Simulation summary

Calculations on a neutral Ir interstitial in La2Ir4Sn3Ge in P-4m2 (30-atom cell) with vdW-DF-cx yield a density of states within about 0.4 eV of the Fermi level of 0.522 states/eV per atom. Calculations on the In_Pt⁰ defect (site 2 of 3) in Y2Pt4InGa3 in P-4m2 (30-atom supercell) with MS-PBEl yield a density of states within about 0.4 eV of the Fermi level of 0.511 states/eV per atom. Calculations on a neutral Y-on-Zr antisite in Y3Zr3TaN8 in R-3m (30-atom cell) with HSE06 yield a density of states within about 0.4 eV of the Fermi level of 0.119 states/eV per atom. With r2SCAN, we obtain for Ca3Mg7In4 in P-1 a density of states within about 0.4 eV of the Fermi level of 0.436 states/eV per atom. With LDA, we obtain for the In_Sn defect (site 2 of 2) in MgSn3 in I4/mmm (1 of 24 replaced) a density of states within about 0.4 eV of the Fermi level of 0.468 states/eV per atom. Calculations on the Sn_Ga defect in PdNiCuGa in I-4m2 (1 of 8 replaced) with HSE06 yield a density of states within about 0.4 eV of the Fermi level of 0.231 states/eV per atom. Calculations on a neutral Cu vacancy in MgScPtCu in F-43m (32-atom cell) with r2SCAN yield a density of states within about 0.4 eV of the Fermi level of 0.556 states/eV per atom. With PBEsol, we obtain for the Mo_Ni⁰ defect (next to 2 Mo and 10 Ni) in MoNi8 in I4/mmm (27-atom supercell) a density of states within about 0.4 eV of the Fermi level of 1.169 states/eV per atom. With PBEsol, we obtain for the V_Sn⁰ defect (site 2 of 3) in Sn3Ge8C3 in Cm (42-atom supercell) a density of states within about 0.4 eV of the Fermi level of 0.183 states/eV per atom. With PBEsol, we obtain for Pd3Ga in P63/mmc a density of states within about 0.4 eV of the Fermi level of 0.793 states/eV per atom, a shear modulus (Hill average) of 14.14 GPa, a Young's modulus (Hill average) of 41.39 GPa, an elastic constant C11 of 221.3 GPa, an elastic constant C12 of 184.1 GPa and an elastic constant C13 of 148.2 GPa. With r2SCAN, we obtain for the Si_As defect in Pd3As in P1 (1 of 8 replaced) a density of states within about 0.4 eV of the Fermi level of 0.420 states/eV per atom. Calculations on Bi substituting for Sb (5-fold site) in Ba2ScPd4Sb3 in P-4m2 (16.7% Bi) with HSEsol yield a density of states within about 0.4 eV of the Fermi level of 0.413 states/eV per atom. Calculations on Ta2WSn in Ama2 with PBEsol yield a density of states within about 0.4 eV of the Fermi level of 0.526 states/eV per atom and an energy of mixing from W3Sn and Ta3Sn in the Pm-3n structure of -76.93 meV/atom. With r2SCAN, we obtain for the Sc_i⁰ defect in Sc5In2Al in I4/mmm (32-atom supercell) a density of states within about 0.4 eV of the Fermi level of 1.024 states/eV per atom. With HISS, we obtain for the La_i⁰ defect in La2TiIr4Ge3 in P-4m2 (30-atom supercell) (remark: doubtful: the average over energy may be far from the value at the Fermi level itself, and can even change the other way) a density of states within about 0.4 eV of the Fermi level of 0.381 states/eV per atom. Calculations on the Sb_W defect (site 2 of 3) in TaW3N4 in Pmm2 (1 of 12 replaced) with SCAN+rVV10 yield a density of states within about 0.4 eV of the Fermi level of 0.321 states/eV per atom. Calculations on the Pb_Ir defect in TaIrSi in Pnma (1 of 8 replaced) with vdW-DF3-opt1 yield a density of states within about 0.4 eV of the Fermi level of 0.448 states/eV per atom. With r2SCAN, we obtain for the Nb_Zr⁰ defect (site 1 of 2) in Zr4NbN5 in R-3m (30-atom supercell) a density of states within about 0.4 eV of the Fermi level of 0.301 states/eV per atom. With LDA, we obtain for NiIn2Te4 in I-4 a density of states within about 0.4 eV of the Fermi level of 0.734 states/eV per atom. With PBEsol, we obtain for the Hf_Nb defect in a sheet of triniobium octabromide (Nb3Br8) (1 of 9 replaced) (remark: doubtful: the average over energy may be far from the value at the Fermi level itself, and can even change the other way) a density of states within about 0.4 eV of the Fermi level of 0.241 states/eV per atom. With r²SCAN+D3(BJ), we obtain for the V_S⁰ defect (site 3 of 6) in NbW3S6Te2 in Cm (24-atom supercell) (remark: doubtful: the average over energy may be far from the value at the Fermi level itself, and can even change the other way) a density of states within about 0.4 eV of the Fermi level of 0.160 states/eV per atom. With PBEsol, we obtain for the Cr_Fe defect (next to 4 Co, 4 Fe, 2 Ni and 2 Pt) in Fe4CoPtNi2 in Pmm2 (1 of 16 replaced) (remark: doubtful) a density of states within about 0.4 eV of the Fermi level of 0.980 states/eV per atom, a spin polarisation near the Fermi level of -22.39 %, a net spin moment of the cell of 47.19 μB and a largest spin moment on one atom of 2.664 μB. With r2SCAN, we obtain for the Sn_In defect in indium monobismuthide (InBi) in P-6m2 (1 of 18 replaced) (remark: doubtful: the cells may differ in a second way, such as a distortion that only some of them made, so their differences needn't come from the stated change) a density of states within about 0.4 eV of the Fermi level of 0.478 states/eV per atom. With MS1, we obtain for MnSe in R-3m (remark: not the ground state; doubtful: the average over energy may be far from the value at the Fermi level itself, and can even change the other way) a density of states within about 0.4 eV of the Fermi level of 0.462 states/eV per atom. Calculations on the Rh_Ti defect in C15 TiCo2 in Fd-3m (1 of 8 replaced) with r2SCAN (remark: doubtful: the average over energy may be far from the value at the Fermi level itself, and can even change the other way) yield a density of states within about 0.4 eV of the Fermi level of 1.325 states/eV per atom. Calculations on Sr3Pd7Al2 in R-3m with MS-PBEl yield a density of states within about 0.4 eV of the Fermi level of 0.371 states/eV per atom. With r²SCAN+D3(BJ), we obtain for the Sn_S⁰ defect (site 4 of 7) in Sn4S7Te in Pm (24-atom supercell) a density of states within about 0.4 eV of the Fermi level of 0.204 states/eV per atom. With OFR2, we obtain for Os substituting for Fe in ScFeAl5 in P4/mmm (1 in 4) a density of states within about 0.4 eV of the Fermi level of 0.410 states/eV per atom. With rVV10+SOC, we obtain for the Na_Ca defect in CaRhAl5 in P4/mmm (1 of 4 replaced) (remark: doubtful) a density of states within about 0.4 eV of the Fermi level of 0.371 states/eV per atom. Calculations on the S_Ge⁰ defect in Sc6Ge2PS3 in C2/m (36-atom supercell) with HSE03 yield a density of states within about 0.4 eV of the Fermi level of 0.252 states/eV per atom. With SCAN, we obtain for CuTiGe in Pnma a density of states within about 0.4 eV of the Fermi level of 0.577 states/eV per atom. With HSE06, we obtain for Ti4CO5 in P-1 a density of states within about 0.4 eV of the Fermi level of 0.261 states/eV per atom.